Computed values

According to PET-OMat-S (machine-learned potential), a MoTa$_4$(10$\bar{1}$1) slab [R$\bar{3}$m] (11.5 Å film) has a surface energy of 2.76 J/m².
At the N12-SX level, a KRbS(010) slab [Pnma] (9.9 Å film) (remark: doubtful: it includes the strain energy of another functional's geometry) shows a surface energy of 0.29 J/m².
At the PET-OMAD-S (machine-learned potential) level, an Y$_2$SbTe(110) slab [P4/mmm] (15.3 Å film) shows a surface energy of 0.52 J/m².
According to PET-OMat-S (machine-learned potential), a CoAgRb$_2$Cl$_6$(10$\bar{1}$0) slab [P$\bar{3}$m1] (17.8 Å film) has a surface energy of 0.08 J/m².